First-principles data

| compound | symmetry | case | observed | theory | remark | result |
|---|---|---|---|---|---|---|
| Au2CuAlTe4 | P1 | - | - | r²SCAN | - | calculated density 7.222 g/cm³; mean NN distance 2.614 Å; a 7.545 Å; lattice constant b 7.561 Å; c-axis lattice parameter 8.583 Å |
| SmCo2P2 | I4/mmm | - | - | r2SCAN+SOC | - | magnetic moment 1.41 Bohr magnetons per atom |
| CdTiN2 | I4_1/amd | in the unit cell of CdHfN2 | - | HSE | - | theoretical lowest direct bandgap 1.734 eV |
| K2NiH4 | I4/mmm | +1.5% shear strain between [001] and [100] | - | GGA-PBEsol | - | theoretical Eg 1.39 eV |
| Na6CuS4 | P63mc | - | - | PET-OMat-S (machine-learned potential) | without LO-TO splitting | maximum zone-center phonon frequency (no LO-TO splitting) 276 cm⁻¹ |
| Hf2PdO | Cmcm | in the unit cell of Hf2PdN | - | GGA-PBEsol | - | N(E) within ~0.2 eV of EF 0.359 states/eV per atom |
| RuCu2Al3 | P-3m1 | - | - | r²SCAN | - | E_form -0.44 eV atom⁻¹ |
| CuTeBiSe | R3m | - | - | r²SCAN | - | E_form -0.08 eV atom⁻¹ |
| YCo2B2 | I4/mmm | - | a = 3.561, c = 9.353 Å (body-centred tetragonal) | GGA-PBEsol | - | calculated density 6.641 g/cm³; mean NN distance 2.157 Å; a 3.511 Å; c-axis lattice parameter 9.267 Å; mean B-site bond distance (CN = 5) 2.144 Å |
| Ti3VWN5 | R3m | - | - | GGA-PBEsol | - | calculated density 8.058 g/cm³; mean NN distance 2.084 Å; a 2.944 Å; c-axis lattice parameter 36.93 Å; mean W-site bond distance (CN = 6) 2.162 Å |
| Sc2In2BN5 | R3m | - | - | r²SCAN | - | harmonic mean of the directional hole effective masses 0.718 mₑ |
| YScTi2V2Ir4 | C222 | -1.5% biaxial strain in the (001) plane | - | GGA-PBEsol | - | N(E) within ~0.2 eV of EF 0.707 states/eV per atom; strain energy Es 6.222 meV per atom; average of the two in-plane principal stresses (tension taken as positive) -3.845 GPa |